WRu2Al (space group Fm-3m, No. 225) by PET-MAD-S 1.6 (machine-learned potential) -> Hill shear modulus 83.10 GPa, VRH-averaged elastic modulus E 221.9 GPa, elastic stiffness coefficient c11 311.4 GPa, elastic stiffness coefficient c12 180.5 GPa, elastic stiffness coefficient c44 97.49 GPa, Poisson's ratio ν_H in the Hill approximation 0.335